According to PBEsol ΔSCF on r²SCAN geometries, molybdenum replacing aluminum (MoAl) in α-alumina in R-3c (charge +3, atom: Al with 6 O at 1.79 to 2.10 Å, 2.8 Å from the defect) (remark: such values missed their lab check, which had only other elements) has a core-level Al 2p binding-energy shift (relative to the perfect crystal) of 1.44 eV.
At the PBEsol ΔSCF on r²SCAN geometries level, mercury replacing aluminum (HgAl) in wurtzite aluminum nitride (charge -1, atom: Al with 4 N at 1.83 to 1.91 Å, 3.1 Å from the defect) (remark: such values missed their lab check, which had only other elements) shows a core-level Al 2p binding-energy shift (relative to the perfect crystal) of -0.64 eV.